Simulation summary

Formula, Symmetry, Method, Result
C14H14CuN2O6, "P-1, triclinic", r2SCAN+rVV10 shifted to the HSE06 gap, refractive index at 589 nm in a direction 37° from the a axis 1.61; n(589 nm) at 30° from the b axis 1.64; refractive index at 589 nm at 33° to the c axis 1.71
YRuSb, "Pnma, orthorhombic", DFT (r2SCAN), minimum Ru–Sb interatomic distance 2.66 Å; minimum Y–Ru interatomic distance 2.98 Å
C6H8MnN10O2, Aea2, r2SCAN+rVV10, modulus of elasticity in shear 14.0 GPa; Young's modulus (Y) 36.6 GPa; Poisson's ratio (μ) 0.31; theoretical density 2.01 g/cm³; B 30.9 GPa; universal anisotropy factor AU 3.6
Zr2CSb, "R-3m, rhombohedral", DFT (r2SCAN), Sb 5p-band center vs. EF (occupied states) -3.27 eV
La2Co5Si4, "Fmmm, orthorhombic", DFT (r2SCAN), saturation magnetization 0.26 T; spin polarization ratio at the Fermi level 27 %
Sr2Au4Ga3Ge, "P-4m2, tetragonal", DFT (r2SCAN), E_form -0.60 eV atom⁻¹
Gd2Te4SO14, "P-1, triclinic", DFT (r2SCAN), mean Bader atomic volume of gadolinium 14.1 Å³; mean Bader atomic volume of tellurium 18.7 Å³; mean Bader atomic volume of sulfur 3.5 Å³; mean Bader atomic volume of oxygen 14.5 Å³
Na4VO4(OH), "Pnma, orthorhombic", DFT (r2SCAN), splitting of the top two valence bands 0.00 eV
GdTi2O5, Pbam, r2SCAN+U, modulus of elasticity in shear 70.6 GPa; Young's modulus (Y) 184 GPa; Poisson's ratio (μ) 0.31; theoretical density 5.77 g/cm³; B 154 GPa; universal anisotropy factor AU 0.50
La10Ge4N3, "I4/mmm, tetragonal", DFT (r2SCAN), elastic modulus c11 137 GPa; elastic modulus c12 31.5 GPa; elastic modulus c13 39.0 GPa; elastic modulus c33 130 GPa; elastic modulus c44 26.1 GPa; elastic modulus c66 34.1 GPa
Nb12VAl3, "Pmmm, orthorhombic", r2SCAN with spin–orbit coupling, mL(V) with spins along the a direction -0.030 μ_B; μ_orb of V (spins ∥ c) -0.032 μ_B
LaCuSnTeSe2, "Cmcm, orthorhombic", r2SCAN+rVV10, volume 27.5 A^3/atom